Calculated properties

Compound & Space group & System & Functional & Remark & Result \\
\hline
sinoite (disilicon dinitride oxide) & - & C_N-H_i complex, charge -1, spin 1/2, about C1 symmetry, nucleus: O with 2 Si at 1.60 to 1.64 Å, 2.34 Å from the atom with the most spin & HSE06 & this charge is never the stable one & ¹⁷O A_iso -41.7 MHz; anisotropic ¹⁷O hyperfine coupling constant b (A∥ = a + 2b) -7.76 MHz; quadrupolar coupling constant χ of oxygen-17 -5.31 MHz; η_EFG 0.52; ∫(ρ↑ − ρ↓) dV over the atom's Voronoi cell 0.047 electrons; integrated s spin density inside the atomic PAW sphere 0.005 electrons \\
monoclinic HZO (HfZrO4) & Pc & La_Zr center, polar orthorhombic phase, Hf and Zr in alternate (001) planes, charge +2, spin 3/2, about C1 symmetry, nucleus: O with 2 Zr at 2.16 to 2.20 Å, 1 Hf at 2.25 Å and 1 O at 2.30 Å, with the most spin & PBEsol on HSE06 geometries & a lower, rearranged state exists; the ground state is unsure; the defect's images may have set the spin's place & ¹⁷O A_iso -10.7 MHz; anisotropic ¹⁷O hyperfine coupling constant b (A∥ = a + 2b) -23.6 MHz; quadrupolar coupling constant χ of oxygen-17 -6.30 MHz; ∫(ρ↑ − ρ↓) dV over the atom's Voronoi cell 0.486 electrons \\
monoclinic HfO2 & P21/c & Si on Hf's site next to interstitial O, charge -1, spin 1/2, about C1 symmetry, nucleus: O with 3 Hf at 2.00 to 2.14 Å and 1 O at 2.26 Å, 3.64 Å from the atom with the most spin & DD-PBE0 on HSE06 geometries & this charge is never the stable one & ¹⁷O A_iso -5.76 MHz; anisotropic ¹⁷O hyperfine coupling constant b (A∥ = a + 2b) -5.70 MHz; quadrupolar coupling constant χ of oxygen-17 2.69 MHz; ∫(ρ↑ − ρ↓) dV over the atom's Voronoi cell 0.030 electrons \\
monoclinic ZrO2 & P21/c & Fe on Zr's site, charge +1, spin 5/2, about C1 symmetry, nucleus: O with 1 Fe at 1.97 Å and 3 Zr at 2.21 to 2.36 Å, 1.97 Å from the atom with the most spin & HSE06 & - & ¹⁷O A_iso -2.94 MHz; anisotropic ¹⁷O hyperfine coupling constant b (A∥ = a + 2b) 1.57 MHz; quadrupolar coupling constant χ of oxygen-17 -4.08 MHz; η_EFG 0.26; ∫(ρ↑ − ρ↓) dV over the atom's Voronoi cell -0.001 electrons; integrated s spin density inside the atomic PAW sphere 0.001 electrons \\
rutile titanium dioxide & P4_2/mnm & V_O center, charge 0, spin 1, about C1 symmetry, nucleus: O with 3 Ti at 1.75 to 2.03 Å, 5.78 Å from the atom with the most spin & DD-PBE0 on HSE06 geometries & - & ¹⁷O A_iso 2.62 MHz; anisotropic ¹⁷O hyperfine coupling constant b (A∥ = a + 2b) -1.05 MHz; quadrupolar coupling constant χ of oxygen-17 1.32 MHz; ∫(ρ↑ − ρ↓) dV over the atom's Voronoi cell 0.012 electrons \\
hexagonal germanium dioxide & - & V_Ge center, charge -1, spin 1/2, about C1 symmetry, nucleus: O with 2 Ge at 1.73 to 1.91 Å, part of the defect, 3.87 Å from the atom with the most spin & r2SCAN on HSE06 geometries & this charge is never the stable one; in a test radical the isotropic part was over 25% off the all-electron value & ¹⁷O A_iso 0.03 MHz; anisotropic ¹⁷O hyperfine coupling constant b (A∥ = a + 2b) -0.15 MHz \\
alpha-quartz SiO2 & P3221 & Cr on Si's site, charge 0, spin 1, about C2 symmetry, nucleus: O with 1 Si at 1.62 Å and 1 Cr at 1.74 Å, 1.74 Å from the atom with the most spin, mean of 2 alike, the lower in isotropic coupling's size of 2 such & r2SCAN on HSE06 geometries & in a test radical the isotropic part was over 25% off the all-electron value & ¹⁷O A_iso -1.54 MHz; anisotropic ¹⁷O hyperfine coupling constant b (A∥ = a + 2b) 3.25 MHz \\
periclase (magnesium oxide) & - & B_Mg center, charge 0, spin 1/2, about C3v symmetry, nucleus: O with 6 Mg at 2.04 to 2.13 Å, 4.18 Å from the atom with the most spin, mean of 6 alike & PBEsol on HSE06 geometries & - & ¹⁷O A_iso -12.5 MHz; anisotropic ¹⁷O hyperfine coupling constant b (A∥ = a + 2b) -0.31 MHz; quadrupolar coupling constant χ of oxygen-17 -0.25 MHz; ∫(ρ↑ − ρ↓) dV over the atom's Voronoi cell 0.004 electrons \\
tetragonal hafnium silicate (HfSiO4) & I4_1/amd & H_i-H_i complex, charge -1, spin 1/2, about C2 symmetry, nucleus: O with 1 Si at 1.64 Å and 2 Hf at 2.12 to 2.31 Å, 1.98 Å from the atom with the most spin, mean of 2 alike & r2SCAN on HSE06 geometries & this charge is never the stable one; in a test radical the isotropic part was over 25% off the all-electron value & ¹⁷O A_iso -26.7 MHz; anisotropic ¹⁷O hyperfine coupling constant b (A∥ = a + 2b) -9.11 MHz \\
theta-alumina & - & V_Al-V_O complex, charge +2, spin 3/2, on the Al site with 4 O at a mean 1.77 Å and the O site with 3 Al at a mean 1.83 Å, about Cs symmetry, nucleus: O with 3 Al at 1.75 to 1.85 Å, 2.65 Å from the atom with the most spin, mean of 2 alike & r2SCAN on HSE06 geometries & the ground state is unsure; in a test radical the isotropic part was over 25% off the all-electron value & ¹⁷O A_iso -3.11 MHz; anisotropic ¹⁷O hyperfine coupling constant b (A∥ = a + 2b) -2.20 MHz \\
A-lanthanum oxide & - & V_O center, charge -1, spin 1/2, on the O site with 6 La at a mean 2.73 Å, about C3v symmetry, nucleus: O with 4 La at 2.35 to 2.45 Å, 4.63 Å from the atom with the most spin, mean of 3 alike & PBEsol on HSE06 geometries & this charge is never the stable one; the defect's images may have set the spin's place & ¹⁷O A_iso -1.51 MHz; anisotropic ¹⁷O hyperfine coupling constant b (A∥ = a + 2b) -0.24 MHz; quadrupolar coupling constant χ of oxygen-17 -0.49 MHz; ∫(ρ↑ − ρ↓) dV over the atom's Voronoi cell 0.004 electrons \\
β-gallium oxide & C2/m & O_i center, charge +1, spin 1/2, about C1 symmetry, nucleus: O with 3 Ga at 1.84 to 1.94 Å, 2.54 Å from the atom with the most spin & HSE06 & - & ¹⁷O A_iso -8.64 MHz; anisotropic ¹⁷O hyperfine coupling constant b (A∥ = a + 2b) -5.14 MHz; quadrupolar coupling constant χ of oxygen-17 5.72 MHz; η_EFG 0.41; ∫(ρ↑ − ρ↓) dV over the atom's Voronoi cell 0.027 electrons; integrated s spin density inside the atomic PAW sphere 0.001 electrons \\
InGaZnO4 & P2/m & S on O's site, Ga and Zn ordered in rows, charge +1, spin 1/2, on the O site with 2 Ga and 2 Zn at a mean 2.03 Å, about Cs symmetry, nucleus: O with 2 Ga at 1.89 Å and 1 Zn at 2.02 Å, 2.92 Å from the atom with the most spin & PBEsol on HSE06 geometries & this charge is never the stable one & ¹⁷O A_iso -12.7 MHz; anisotropic ¹⁷O hyperfine coupling constant b (A∥ = a + 2b) -6.04 MHz; quadrupolar coupling constant χ of oxygen-17 6.13 MHz; ∫(ρ↑ − ρ↓) dV over the atom's Voronoi cell 0.037 electrons \\
c-silicon & - & Al_Si-O_i complex, charge 0, spin 1/2, about Cs symmetry, nucleus: O with 1 Si at 1.61 Å and 1 Al at 1.69 Å, part of the defect, 2.86 Å from the atom with the most spin & r2SCAN on HSE06 geometries & this charge is never the stable one; probably depends on the cell's size; sensitive to the k-mesh; rough, as it's sensitive to the k-mesh; in a test radical the isotropic part was over 25% off the all-electron value & ¹⁷O A_iso -16.6 MHz; anisotropic ¹⁷O hyperfine coupling constant b (A∥ = a + 2b) -2.84 MHz \\
wurtzite zinc oxide & P6_3mc & Ga_Zn-V_Zn complex, charge +1, spin 1, about Cs symmetry, nucleus: O with 4 Zn at 1.96 to 1.98 Å, 3.02 Å from the atom with the most spin, mean of 2 alike & DD-PBE0 on HSE06 geometries & - & ¹⁷O A_iso -1.72 MHz; anisotropic ¹⁷O hyperfine coupling constant b (A∥ = a + 2b) -2.84 MHz; quadrupolar coupling constant χ of oxygen-17 -0.58 MHz; ∫(ρ↑ − ρ↓) dV over the atom's Voronoi cell 0.030 electrons \\
bixbyite In2O3 & Ia-3 & Cr on In's site, charge 0, spin 3/2, on the In site with 6 O at a mean 2.18 Å, about S6 symmetry, nucleus: O with 4 In at 2.13 to 2.22 Å, 4.09 Å from the atom with the most spin, mean of 6 alike & DD-PBE0 on HSE06 geometries & - & ¹⁷O A_iso -0.86 MHz; anisotropic ¹⁷O hyperfine coupling constant b (A∥ = a + 2b) -0.20 MHz; quadrupolar coupling constant χ of oxygen-17 1.37 MHz; ∫(ρ↑ − ρ↓) dV over the atom's Voronoi cell 0.003 electrons \\
4H-silicon carbide & - & Al_Si-O_i complex, 4H polytype, charge 0, spin 1/2, on the quasi-cubic site of Si, about Cs symmetry, nucleus: O with 1 C at 1.37 Å, 1 Si at 1.67 Å and 1 Al at 1.86 Å, part of the defect, 1.37 Å from the atom with the most spin & PBEsol on HSE06 geometries & - & ¹⁷O A_iso -11.2 MHz; anisotropic ¹⁷O hyperfine coupling constant b (A∥ = a + 2b) -14.0 MHz; quadrupolar coupling constant χ of oxygen-17 7.66 MHz; ∫(ρ↑ − ρ↓) dV over the atom's Voronoi cell 0.081 electrons \\
bixbyite yttrium oxide & - & V_Y center, charge -2, spin 1/2, on the Y site with 6 O at a mean 2.28 Å, about C1 symmetry, nucleus: O with 4 Y at 2.27 to 2.37 Å, 2.76 Å from the atom with the most spin & r2SCAN on HSE06 geometries & this charge is never the stable one; in a test radical the isotropic part was over 25% off the all-electron value & ¹⁷O A_iso -9.60 MHz; anisotropic ¹⁷O hyperfine coupling constant b (A∥ = a + 2b) -10.6 MHz \\